Calculated properties

Crystal  System  Functional  Remark  Result
cyclic surface species [CH(SiI$_3$)CHCHCHCH] on the Si termination of Mo$_5$Si$_3$(110)  -  rev-vdW-DF2  some starts fell apart, so it may be short-lived  shortest bond from adsorbate C to surface Si 1.92 Å; shortest bond from adsorbate C to surface Mo 2.51 Å; longest I-Si bond length within the adsorbate 2.47 Å; Si-C bond length within the adsorbate 1.90 Å; longest C-C bond length within the adsorbate 1.55 Å
cyclo[CCHCHCHCH] adsorbed on Si-terminated NbSi2(10-12) precovered with 15.6 Si per nm²  1.53 nm² cell  rev-vdW-DF2  the surface itself rearranges; the layer rearranges into a lower form than its reference; the layer has a lower arrangement that the search missed; the layer is metastable  shortest bond from adsorbate C to surface Si 1.86 Å; longest C-C bond length within the adsorbate 1.51 Å; longest C-H bond length within the adsorbate 1.10 Å